Compound	Symmetry	Method	Result	observed
LiInNpCl6	P-31c	r2SCAN+U	mean Bader atomic volume of lithium 3.8 Å^3; mean Bader atomic volume of indium 32.5 Å^3; mean Bader atomic volume of neptunium 18.5 Å^3; mean Bader atomic volume of chlorine 34.4 Å^3	-
Cu2SrSb2	P4/nmm, no. 129	DFT (r2SCAN)	ħω_p 4.73 eV; root mean square (RMS) electron velocity on the Fermi surface 8.10 ×10⁵ m/s; ρ_0 × λ 19.4 ×10⁻¹⁶ Ω m²; lowest free-carrier plasma energy 2.47 eV; largest principal value of ω_p 5.52 eV; ρ_0λ along the best axis 14.7 ×10⁻¹⁶ Ω m²	-
Ce2CmO6	P-3m1, no. 164	DFT (r2SCAN)	magnitude of the Cm spin magnetic moment with spin-orbit coupling 5.60 μB; net μ_spin (SOC) 5.81 μB per formula unit	-
TaCoPd2	Amm2	DFT (r2SCAN)	magnitude of the spin contribution to the cobalt magnetic moment in the presence of SOC 1.49 μB	-
CaTaIr2Al	I-4m2	DFT (r2SCAN)	N(E_F) 0.69 per eV per atom	-
Pu3PtK2O12	P1, no. 1	DFT (r2SCAN)	electron band mass 5.60 m_e	-
GaHf2C	R-3m, no. 166	DFT (r2SCAN)	nearest-neighbour bond length d(Hf–C) 2.27 angstrom; nearest-neighbour bond length d(Hf–Ga) 2.91 angstrom	-
In2BaGe	Cmcm, no. 63	DFT (r2SCAN)	per-atom electron population of the occupied Ba(5p) states 6.0; E_F-referenced center of mass of the occupied Ba 5p partial DOS -14.28 eV; per-atom electron population of the occupied In(5s) states 1.2; E_F-referenced center of mass of the occupied In 5s partial DOS -5.61 eV; per-atom electron population of the occupied In(5p) states 2.2; E_F-referenced center of mass of the occupied In 5p partial DOS -2.94 eV	-
TcCdSr2O6	P-1, no. 2	hybrid DFT (HSE06)	calculated energy band gap 1.24 eV	-
UKRbF6	P-31c, no. 163	r2SCAN+U	net magnetic moment μ 0.22 μ_B/atom	-
MoIrGa	I4mm	DFT (r2SCAN)	Mo-4d N(E_F) per eV per Mo atom 1.22; Ir-5d N(E_F) per eV per Ir atom 0.46; Ga-4s N(E_F) per eV per Ga atom 0.037; Ga-4p N(E_F) per eV per Ga atom 0.18	-
MgS	P6_3mc, no. 186	r2SCAN with spin–orbit coupling	spin-orbit-induced spin splitting in the valence band 0.00 meV; conduction band spin-splitting energy 0.00 meV	-
ErO3H3	P6_3/m, no. 176	DFT (r2SCAN)	shear modulus G 38.5 GPa; Young's modulus of elasticity 101 GPa; Poisson's ratio (μ) 0.31; mass density 6.24 g/cm3; hydrostatic bulk modulus 85.5 GPa; A_U 0.20	density 6.15 g/cm³ (single crystal, X-ray)
Pd4LaSrSi4	P4/mmm, no. 123	DFT (r2SCAN)	R(450 nm) 34 %; R(550 nm) 47 %; R(633 nm) 61 %; R(650 nm) 62 %	-
Nb3W2Mo4	P-3m1	DFT (r2SCAN)	N(E_F) 0.45 per eV per atom	-
NbNaO2F2	P2_1/c, no. 14	DFT (r2SCAN)	density-of-states mass of conduction electrons 8.4 m_e; conduction band effective density of states N_c at 300 K 6.2e+20 cm⁻³; energy distance from the lowest conduction band to the next 0.00 eV; m_h* 7.0 m_e; hole density-of-states effective mass 14 m_e; N_v at 300 K 1.4e+21 cm⁻³	-
RhCu2Ba2F12	P-1, no. 2	DFT (r2SCAN)	shear modulus G 26.0 GPa; Young's modulus of elasticity 68.7 GPa; Poisson's ratio (μ) 0.32; mass density 5.34 g/cm3; hydrostatic bulk modulus 63.3 GPa; A_U 0.48	-
GaLa7Cl12	R-3, no. 148	r2SCAN+rVV10	energy above the hull (EAH) 69 meV/atom; atomization energy per atom 4.75 eV atom⁻¹; mass density 3.99 g/cm3	-
Pt6MnSc	P4/mmm, no. 123	DFT (r2SCAN)	wavelength of the dip in R(λ) 690 nm; reflectance at the dip minimum 54 %	-
BiAgS2	R-3m, no. 166	r2SCAN+rVV10	energy above the hull (EAH) 101 meV/atom; atomization energy per atom 3.20 eV atom⁻¹; mass density 5.65 g/cm3; formation energy per atom including spin-orbit coupling -0.141 eV atom⁻¹	BiAgS2 (matildite, P-3m1): density 6.9 g/cm³ (measured density); BiAgS2 (phase not stated): formation enthalpy -118.6 kJ/mol (298 K, EMF)
Ba2Pd4AuSb3	P-4m2	DFT (r2SCAN)	hyperbolic spectral bandwidth Δ(ħω) 0.00 eV; mean ε2 over 800–2500 nm (interband only, no Drude term) 24	-
Ir3TaLa2Si4	P-4m2, no. 115	DFT (r2SCAN)	unscreened Drude ħω_p 3.46 eV; unscreened plasma energy (minimum over polarisation directions) 2.32 eV; position of the lowest plasmon resonance 16.23 eV; solar absorptance of an opaque sample 46 %; fraction of daylight transmitted by a 10-nm-thick film 30 %; hyperbolic spectral bandwidth Δ(ħω) 0.00 eV	-
Ir2CrTa	P4/mmm, no. 123	DFT (r2SCAN)	ħω_p 4.11 eV; root mean square (RMS) electron velocity on the Fermi surface 5.47 ×10⁵ m/s; ρ_0 × λ 17.5 ×10⁻¹⁶ Ω m²; lowest free-carrier plasma energy 3.54 eV; largest principal value of ω_p 5.05 eV; ρ_0λ along the best axis 12.2 ×10⁻¹⁶ Ω m²	-
YBaNaCl6	P-31c, no. 163	hybrid DFT (HSE06)	calculated E_g^dir 6.73 eV; calculated band gap in the presence of spin-orbit coupling 6.68 eV	-